Simulation summary

Calculations on ordered K0.5Na0.5AgCl2 (P4/mmm) with DFT (r2SCAN) yield a ΔE_f of -1.35 eV/atom. With DFT (r2SCAN), we obtain for Ag44O15 (P2/m) a ΔE_f of -0.12 eV/atom. With r²SCAN+rVV10, we obtain for Cl4NbOTl (C2) a ΔE_f of -1.80 eV/atom. Calculations on NbRbS3 (Cmc21) with r²SCAN+rVV10 yield a ΔE_f of -1.28 eV/atom. With DFT (r2SCAN), we obtain for HInO2 (Cmc21) a ΔE_f of -1.55 eV/atom. Calculations on C54 NbSi2 with DFT-PBEsol yield a ΔE_f of -0.63 eV/atom. Experimentally, NbSi2 (P6222) has a formation enthalpy of -134.2 kJ/mol, or -0.4636 eV/atom. Calculations on AgC2O2 (C2/m) with DFT (r2SCAN) yield a ΔE_f of -0.40 eV/atom. With DFT (r2SCAN), we obtain for Ba2RuH5 (I4mm) a ΔE_f of -0.55 eV/atom. With rev-vdW-DF2, we obtain for BiIrTe (Pca21) a ΔE_f of -0.19 eV/atom. With DFT (r2SCAN), we obtain for AsO2 (C2/c) a ΔE_f of -1.14 eV/atom. In the lab, As2O4 (phase not stated) shows a formation enthalpy of -189.7 kcal/mol, or -1.371 eV/atom (298 K). With DFT (r2SCAN), we obtain for Ag5InSr (I-4m2) a ΔE_f of -0.20 eV/atom. Calculations on GaZr2(PO4)3 (R-3c) with DFT (r2SCAN) yield a ΔE_f of -2.78 eV/atom. Calculations on MgZn2-type Tc2Th with DFT-PBEsol yield a ΔE_f of -0.10 eV/atom. Calculations on AuCu3-type PrSn3 with DFT (r2SCAN) yield a ΔE_f of -0.49 eV/atom. Measurements on PrSn3 (Pm-3m) find a formation enthalpy of -55.94 kcal/mol (AuCu3 type, 298 K, DTA). With hybrid DFT (HSE06), we obtain for Cs4O5Te (I4) a ΔE_f of -1.36 eV/atom. With r²SCAN+rVV10, we obtain for Br3HgRb (Pnma) a ΔE_f of -1.14 eV/atom.